Simulation summary

Compound  Space group  Case  Functional  Result
Ba2IrAgN  P4/mmm  -  r2SCAN meta-GGA  density of states within about 0.4 eV of the Fermi level 0.375 states/eV per atom
Cd₄Mg₃O₈Zn  Pmm2  F atom occupying an O lattice site (next to 5 Cd and 1 Zn), 6.25% F doping  HSE06 hybrid DFT  calculated widest gap near the Fermi level 1.533 eV; calculated gap between filled and empty levels 0.000 eV
As₄CoRh₃S₄  R3  -  r2SCAN meta-GGA  calculated band gap 1.14 eV
HfZn₈  I4/mmm  -  HSE06 hybrid DFT  calculated band gap 0.00 eV
Hg₃MgSe₂Te₂  Pmm2  neutral Te monovacancy (next to 2 Hg and 2 Mg), 32 atoms/cell  r2SCAN meta-GGA  mean outward shift of the defect site's first shell of neighbours -0.331 Å; largest shift of a host atom 1.006 Å
CuScZr₄ (110)  P4/mmm  t_film = 8.9 Å  DFT (PBEsol)  work function 3.70 eV
Cr₃Ru₄V  Im3̄m  -  DFT (PBEsol)  density of states within about 0.4 eV of the Fermi level 1.320 states/eV per atom; spin polarisation near the Fermi level 54.32 %; shear modulus (Hill average) 79.72 GPa; Young's modulus (Hill average) 217.1 GPa; highest zone-centre vibration of the computed cell 263.2 cm⁻¹; largest spin moment on one atom 1.853 μB
In₂O₆TiZn  R3  neutral O self-interstitial, 40-atom supercell, referenced to the pure elements  SevenNet-l3i5+D3(BJ) (machine-learned potential)  formation energy 1.58 eV